Computed values

According to AM05, monoclinic Sc6As2SeS (space group Pm, monoclinic) (remark: doubtful: it includes the strain energy of another functional's geometry) has a ΔE_mix vs. P21/m Sc3AsSe and P21/m Sc3AsS of 4.797 meV/atom.